DFT results

Boltzmann equation in r2SCAN run on Ca2 Cd3 S1 Se4 (I-4m2, no. 119) finished: ratio of maximum to minimum directional lattice thermal conductivity at 300 K from the Boltzmann transport equation with the r2SCAN functional = 2.51, κ_lat along the lowest-conductivity axis (T = 300 K, BTE, r²SCAN) = 1.42 W/m-K, mode-averaged phonon linewidth normalized by frequency at 300 K with the r2SCAN meta-GGA = 2.2 %, r2SCAN BTE lattice thermal conductivity at 300 K, averaged over x, y and z = 2.86 W/m-K
Eliashberg theory (on r2SCAN's linear response, with PBEsol's spin-orbit correction) run on In4 Sb1 Te3 (I4/mmm, no. 139) finished: product λ⟨ω²⟩ of EPC constant and mean square phonon frequency in r2SCAN, with any SOC correction = 56 meV², logarithmic moment ω_log of the Eliashberg spectral function at the r2SCAN level, after any spin-orbit correction = 9.4 meV